At the r2SCAN level, a regular Al-O bond near the interface of Al2O3 on Ga-terminated GaAs(001) (1.2 Å into the amorphous Al2O3 from interface 1, the upper cation-terminated (001) face of GaAs against Al2O3, total charge 0, reaction: Al-O + H2O → Al-OH + H-O) (remark: one path at one site in one model; not checked against measurements) shows an energy change from the isolated neutral site and gaseous H₂O to the initial state of -0.61 eV, a TS energy referenced to the separated reactants, neutral site and gas-phase H₂O of 0.42 eV and a final-state energy on the reaction path, measured from the unreacted neutral site and isolated H₂O of 0.33 eV. According to HSE06, an O vacancy near the interface of HfO2/SiO2 on Si(001) (model 2) (0.8 Å into the amorphous SiO2 from interface 1, the upper (001) face of Si against SiO2, total charge 0, reaction: Si-Si + H2O → Si-OH + H-Si) (remark: one path at one site in one model; not checked against measurements) has an energy change from the isolated neutral site and gaseous H₂O to the initial state of 0.05 eV, a TS energy referenced to the separated reactants, neutral site and gas-phase H₂O of 1.11 eV and a final-state energy on the reaction path, measured from the unreacted neutral site and isolated H₂O of -1.63 eV.